DFT results

orthorhombic antipolar Hf0.5Zr0.5O2 (space group No. 61, Pbca) containing aluminum on 6.25% and phosphorus on 6.25% of its cation sites, relaxed lattice parameters and positions (zero stress), one Hf14Zr14Al2P2O64 SQS, no configurational averaging by r2SCAN+rVV10 → ECN of P 4.0, average bond length of P 1.560 Å, ECN of O 3.0, average bond length of O 2.039 Å